At the optB88-vdW level, Y3Sc4N7 (space group R-3m) (R-3m atomic arrangement with 29% mixed pairs) (remark: doubtful: it includes the strain energy of another functional's geometry) shows an E − E(R3m ordering) of -0.168 meV/atom. According to DFT-LDA, TaSSe (space group C2) (remark: doubtful: it includes the strain energy of another functional's geometry) has an E − E(R3m ordering) of -6.834 meV/atom.